Simulation summary

Fe2PdNi (space group I4/mmm), (100) surface, 9.0 Å film
functional: LDA
theoretical bandgap: 0.0 eV

LaIr (space group P63/mmc), (10-10) surface, 15.4 Å film
functional: PBEsol
theoretical bandgap: 0.0 eV

(100)-oriented Al2 Au8 Mg1 surface (space group #12), 13.8 Å film
functional: HSE06
theoretical bandgap: 0.0 eV

Li1 Rh1 S2 (space group #164)
functional: HSE06
theoretical bandgap: 2.0 eV

(11-20)-oriented C4 Mo1 Nb2 W1 surface (space group #156), 5.9 Å film
functional: HSE06
theoretical bandgap: 0.0 eV

Sc2GeO5 (space group C2/c)
functional: OFR2
theoretical bandgap: 4.4 eV

Nb2 Ta1 Te8 W1 (space group #44)
functional: PBEsol
theoretical bandgap: 0.0 eV

(010)-oriented Al6 Co5 Ru1 surface (space group #65), 12.1 Å film
functional: r2SCAN
theoretical bandgap: 0.0 eV